First-principles data

Task: estimate the r²SCAN result for a freestanding (111) thin film (t = 4.01 nm) of Al$_{3}$Sc (scandium trialuminide) (Pm$\bar{3}$m) (17 atomic layers, 300 K, current along [10-1], by projection on atomic spheres).
Answer: proportion of the total ballistic conductance G$_{bal}$ on the Al and Sc atoms of plane 1 from the top 6.9 %, proportion of the total ballistic conductance G$_{bal}$ on the Al and Sc atoms of plane 2 from the top 6.3 %, proportion of the total ballistic conductance G$_{bal}$ on the Al and Sc atoms of plane 3 from the top 4.8 %, proportion of the total ballistic conductance G$_{bal}$ on the Al and Sc atoms of plane 4 from the top 4.9 %, proportion of the total ballistic conductance G$_{bal}$ on the Al and Sc atoms of plane 5 from the top 5.7 % and proportion of the total ballistic conductance G$_{bal}$ on the Al and Sc atoms of plane 6 from the top 5.7 %

Task: estimate the r²SCAN result for a freestanding (111) thin film (t = 0.62 nm) of NiSi$_{2}$ (nickel disilicide) (Fm$\bar{3}$m) (6 atomic layers, both faces Si-terminated and cut 0.78 Å above the next Ni layer, with 8 H atoms/nm² adsorbed in an ordered layer on the top face, 300 K, current along [10-1], by projection on atomic spheres) (remark: magnetic here, unlike the bulk, perhaps spuriously).
Answer: proportion of the total ballistic conductance G$_{bal}$ in the hydrogen adlayer 1.6 %, fraction of the ballistic conductance carried by layer 1 from the top (Si) 8.4 %, fraction of the ballistic conductance carried by layer 2 from the top (Ni) 27.8 %, fraction of the ballistic conductance carried by layer 3 from the top (Si) 5.5 %, fraction of the ballistic conductance carried by layer 4 from the top (Si) 8.7 % and fraction of the ballistic conductance carried by layer 5 from the top (Ni) 34.9 %

Task: estimate the r²SCAN result for a free-standing 1.06 nm diameter [100] nanowire of MoSi2 (I4/mmm) (21 atoms per repeat, as Mo7Si14, 300 K, current along the wire, by projection on atomic spheres) (remark: magnetic here, unlike the bulk, perhaps spuriously; functionals differ widely on its moments; its moments gain little, and may vanish with more k-points).
Answer: ballistic conductance projected onto the under-coordinated atoms, normalised to the total 83.0 %

Task: estimate the r²SCAN result for a freestanding (111) thin film (t = 1.24 nm) of Cu (copper) (Fm$\bar{3}$m) (6 atomic layers, with 9 O atoms/nm² adsorbed in an ordered layer on the top face, 300 K, current along [10-1], by projection on atomic spheres) (remark: magnetic here, unlike the bulk, perhaps spuriously; functionals differ widely on its moments).
Answer: proportion of the total ballistic conductance G$_{bal}$ in the oxygen adlayer 5.9 %, relative contribution of atomic layer 1 from the top to the ballistic conductance 13.5 %, relative contribution of atomic layer 2 from the top to the ballistic conductance 14.7 %, relative contribution of atomic layer 3 from the top to the ballistic conductance 16.7 %, relative contribution of atomic layer 4 from the top to the ballistic conductance 17.0 % and relative contribution of atomic layer 5 from the top to the ballistic conductance 16.1 %

Q: What does r²SCAN give for a freestanding (111) thin film (t = 1.77 nm) of RuSi (ruthenium monosilicide) (Pm$\bar{3}$m) (21 atomic layers, both faces Si-terminated, 300 K, current along [10-1], by projection on atomic spheres)?
A: The fraction of the ballistic conductance carried by layer 1 from the top (Si) is 2.1 %, the fraction of the ballistic conductance carried by layer 2 from the top (Ru) is 10.5 %, the fraction of the ballistic conductance carried by layer 3 from the top (Si) is 2.0 %, the fraction of the ballistic conductance carried by layer 4 from the top (Ru) is 8.2 %, the fraction of the ballistic conductance carried by layer 5 from the top (Si) is 1.5 % and the fraction of the ballistic conductance carried by layer 6 from the top (Ru) is 6.6 %.

Task: estimate the r²SCAN result for a freestanding (111) thin film (t = 3.11 nm) of Ir (iridium) (Fm$\bar{3}$m) (14 atomic layers, 300 K, current along [10-1], by projection on atomic spheres).
Answer: relative contribution of atomic layer 7 from the top to the ballistic conductance 6.7 %

Task: estimate the r²SCAN result for a free-standing 2.12 nm diameter [2-1-10] nanowire of Os (P63/mmc) (69 atoms per repeat, 300 K, current along the wire, by projection on atomic spheres) (remark: the k-mesh may miscount a channel).
Answer: ballistic conductance projected onto the under-coordinated atoms, normalised to the total 49.0 %

Q: What does r²SCAN give for a freestanding (010) thin film (t = 1.08 nm) of PtSi (platinum silicide) (Pnma) (6 atomic layers, 300 K, current along [100], by projection on atomic spheres)?
A: The proportion of the total ballistic conductance G$_{bal}$ on the Pt and Si atoms of plane 1 from the top is 19.9 %, the proportion of the total ballistic conductance G$_{bal}$ on the Pt and Si atoms of plane 2 from the top is 16.1 % and the proportion of the total ballistic conductance G$_{bal}$ on the Pt and Si atoms of plane 3 from the top is 14.0 %.